Calculated properties

Q: What does r2SCAN give for an O atom (bonded to 2 In, 1 Ga and 1 Zn; 3.79 Å from the defect) at interstitial H (charge +1; as a hydroxyl; nearest metals Zn at 2.4 Å, In at 2.5 Å, Zn at 2.5 Å, Ga at 2.6 Å and Zn at 2.7 Å) in amorphous In-Ga-Zn oxide (In:Ga:Zn = 3:2:1) (remark: not checked against measurements; a learned potential made the glass; without the cell's charged background, about 0.2 eV higher per unit of positive charge; with the core hole its sign may differ)?
A: The O 1s binding energy shift without final-state effects, relative to the O average in the defect-free film is 0.61 eV and the change in the atom's initial-state O 1s binding energy on introducing the defect is 0.08 eV.